- O at the coincidence boundary between Mo (110) and Ru (0001), 1 solute per 1.05 nm², 15:16 surface unit cell match, twist angle 24.7°, Ru strain 3% and 0.9%: r2SCAN (remark: this method missed its lab check; an idealized interface, with no sites tried inside the Ru) free-surface minus interface segregation energy per solute atom (Rice-Wang, negative = embrittling), with the solute on the Ru fracture surface -1.93 eV, change in ideal work of separation per area, solute remaining on the Ru surface -0.29 J m-2
- Si(111) with every atop Si site capped by one H atom, ordered monolayer of the alkyne C20H38 (Si-H* + R-C≡CH → Si-CH=CHR*, R = octadecyl): rev-vdW-DF2 (remark: this kind of calculation missed its lab check) surface coverage that minimizes the energy per molecule (out of 3.13, 3.91 and 5.21) 3.91 molecules/nm²
- fluorine-terminated 4H-SiC(0001) with one Si-F bond per top-layer Si atom, etch step (*C)3SiF + HF(g) → (*C)2SiF2 + *CH (HF breaking the Si-C back bond), in-plane cell area of 0.98 nm²: r2SCAN+rVV10 (remark: on the hexagonally stacked one of this polytype's two terraces) Si-F distance at the transition state (a bond that the reaction forms) 1.77 Å, C-H distance at the transition state (a bond that the reaction forms) 1.39 Å, fluorine–hydrogen separation in the transition state for the bond that breaks 1.13 Å, silicon–carbon separation in the transition state for the bond that breaks 2.21 Å, lower bound on the magnitude of the TS imaginary frequency 878 cm⁻¹
- reaction Mo(PhEt)2* → Mo(cyclo[C(CHCH3)CHCHCHCHCH])(PhEt)* + H* on Mo(110) precovered with 4.6 NH per nm², 1.75 nm² cell, PhEt: ethylbenzene: harmonic transition-state theory on rev-vdW-DF2 (remark: this method missed its lab check on clean surfaces' barriers; may be too fast, as any rise to the separated fragments isn't counted) log10(kf/s⁻¹) at 200 °C 12.3, log10(kf/s⁻¹) at 300 °C 12.4, log10(kf/s⁻¹) at 400 °C 12.6